Simulation summary

Crystal, Case, Functional, Remark, Result
amorphous Al2O3 surface with an OH density of 7.2 nm⁻², "tricarbonyl(cycloheptatriene)molybdenum adsorbed on a full inhibitor layer of acetic acid (bound by AcOH + OH* → C2H3O2* + H2O; 5.4 per nm²), less one molecule per cell,, 1.11 nm² cell", r²SCAN+rVV10, one patch of a glass that a learned potential made; the reference layer relaxed to a lower form; the slab has a lower form, "closest approach of the molecule's H to any inhibitor O atom 2.25 angstrom; z(Mo, precursor) − z(top heavy atom, undisturbed layer) 0.7 angstrom; Q_Bader(adsorbate) 0.01 e"
"Ru (0001), bare", "tetrakis(dimethylamido)titanium adsorbed on a full inhibitor layer of acetylacetone (enol) (bound by Hacac → C5H7O2* + ½ H2; 2.5 per nm²), 1.57 nm² cell", r²SCAN+rVV10, -, "closest approach of the molecule's H to any inhibitor O atom 2.41 angstrom; z(Ti, precursor) − z(top heavy atom, undisturbed layer) 0.4 angstrom; Q_Bader(adsorbate) 0.01 e"
amorphous SiO2 surface with an OH density of 4.1 nm⁻², "tetrakis(dimethylamido)hafnium adsorbed on a full inhibitor layer of butylphosphonic acid (bound by BuPO3H2 + OH* → PC4H10O3* + H2O; 3.4 per nm²), 1.45 nm² cell", r²SCAN+rVV10, one patch of a glass that a learned potential made; the slab has a lower form, "closest approach of the molecule's H to any inhibitor O atom 2.46 angstrom; z(Hf, precursor) − z(top heavy atom, undisturbed layer) 0.3 angstrom; Q_Bader(adsorbate) 0.02 e"
"model native oxide of W: a-WO3, 4.1 OH nm⁻²", "tricarbonyl(trimethylenemethane)ruthenium adsorbed on a full inhibitor layer of trimethoxy(propyl)silane (bound by Si(nPr)(OMe)3 + H* → SiC5H13O2* + CH4O; 2.0 per nm²), 1.46 nm² cell", r²SCAN+rVV10, one patch of a glass that a learned potential made, "closest approach of the molecule's H to any inhibitor O atom 2.48 angstrom; z(Ru, precursor) − z(top heavy atom, undisturbed layer) 1.1 angstrom; Q_Bader(adsorbate) 0.00 e"